With r2SCAN+D3(BJ), we obtain for the Sb_{S} defect (site 4 of 6) in MoTiPdS6 (space group Cm, No. 8) (1 in 18) (remark: doubtful) a unit cell dimension a of 11.74 Å. With GGA-PBE, we obtain for AlGaIn2N4 (space group Cm, No. 8) a unit cell dimension a of 12.51 Å, a unit-cell parameter b of 3.367 Å and a c lattice constant of 11.66 Å. Calculations on Mo2W (space group Fmmm, No. 69) with GGA-PBEsol yield a unit cell dimension a of 3.141 Å, a unit-cell parameter b of 4.444 Å, a c lattice constant of 13.31 Å, a D_calc of 13.43 g/cm^3, an average nearest-neighbor distance of 2.715 Å and a shortest interatomic distance of 2.712 Å. With GGA-PBE, we obtain for the Y_{In} defect in Al2GaInN4 (space group P3m1, No. 156) (1 in 4) a unit cell dimension a of 3.256 Å, a c lattice constant of 10.72 Å, a ⟨d⟩ from the doped site to its 4 NNs of 2.181 Å and a volume change per atom of 0.834 %. Calculations on rutile NiF2 (space group P42/mnm) with GGA-PBEsol (remark: not the ground state) yield a unit cell dimension a of 4.619 Å and a c lattice constant of 3.073 Å. In experiments on it, a = 4.651, c = 3.084 Å (tetragonal). Calculations on In3AlTeSe3 (space group P3m1) with PBE+D3(BJ) yield a unit cell dimension a of 4.035 Å, a c lattice constant of 16.93 Å, a D_calc of 5.122 g/cm^3, an average nearest-neighbor distance of 2.662 Å and an Al–neighbour distance averaged over the 4 closest atoms of 2.663 Å. With GGA-PBE, we obtain for Mg3Sr3N4 (space group P2/m, No. 10) a unit cell dimension a of 5.841 Å, a unit-cell parameter b of 3.914 Å and a c lattice constant of 8.253 Å. Calculations on InGa2Al2As5 (space group R3m) with GGA-PBEsol yield a unit cell dimension a of 4.067 Å, a c lattice constant of 49.93 Å, a D_calc of 4.756 g/cm^3, an average nearest-neighbor distance of 2.468 Å and a shortest interatomic distance of 2.443 Å. With GGA-PBE, we obtain for W3MoB8 (space group P3m1) a unit cell dimension a of 3.016 Å and a c lattice constant of 14.04 Å. Calculations on the N_{O} defect (site 3 of 3) in Ta2O5 (space group Cmmm, No. 65) (10% N) with GGA-PBE yield a unit cell dimension a of 3.858 Å, a unit-cell parameter b of 13.30 Å, a c lattice constant of 3.902 Å, a ⟨d⟩ from the doped site to its 2 NNs of 1.949 Å and a volume change per atom of 1.129 %. Calculations on Ag2O (space group Cmme) (under +1.6% of biaxial strain in the (110) plane) with GGA-PBEsol yield a unit cell dimension a of 6.431 Å, a unit-cell parameter b of 6.758 Å and a c lattice constant of 4.779 Å. Calculations on Cd2Mg2Se3Te (space group P3m1, No. 156) with GGA-PBE yield a unit cell dimension a of 4.405 Å and a c lattice constant of 14.31 Å. With GGA-PBE, we obtain for the Ca_{Y} defect in YC2 (space group Immm, No. 71) (under +1% of biaxial strain in the (100) plane, 1 in 8) a unit cell dimension a of 3.682 Å, a unit-cell parameter b of 3.714 Å, a c lattice constant of 6.253 Å, a ⟨d⟩ from the doped site to its 10 NNs of 2.687 Å and a volume change per atom of 0.720 %. With PBE+D3(BJ), we obtain for the Sb_{S} defect in VS2 (space group P-3m1, No. 164) (12.5% Sb) a unit cell dimension a of 3.166 Å, a c lattice constant of 5.651 Å, a ⟨d⟩ from the doped site to its 3 NNs of 2.745 Å and a volume change per atom of 2.537 %. Calculations on the Fe_{Ni} defect in B20 NiSi (space group P213, No. 198) (1 in 16) with GGA-PBEsol yield a unit cell dimension a of 4.457 Å, a ⟨d⟩ from the doped site to its 7 NNs of 2.352 Å and a volume change per atom of -0.759 %. Calculations on hcp Ru (space group P63/mmc, No. 194) with GGA-PBEsol yield a unit cell dimension a of 2.692 Å, a c lattice constant of 4.243 Å, a D_calc of 12.61 g/cm^3, an average nearest-neighbor distance of 2.630 Å and a shortest interatomic distance of 2.630 Å. In the lab, Ru (P63/mmc) shows a = 2.706, c = 4.28 Å (powder, 293 K, X-ray diffraction) and a density of 12.3 g/cm³ (hcp, 300 K).